Simulation summary

At the HSE06 ΔSCF on r2SCAN+rVV10 geometries level, a surface Zr atom (bonded to 7 O and H; 1.2 Å below the adsorbate-free surface's top heavy atom) beside intact adsorbed SiH2(NHtBu)2 on hydroxylated ($\bar{1}$11) face of monoclinic-phase ZrO$_2$ bearing 4.5 bridging OH groups per square nanometer (coverage 0.75 per nm²) (remark: its lab check passed, but had no case like this; its calibration, in a metal, may not carry over; a bond of the surface opens; less sure for a transition metal in a compound) shows an E$_B$(Zr 3d5/2) (adsorbate-free surface E$_{vac}$ = 0, calibrated to one experimental line) of 186.47 eV.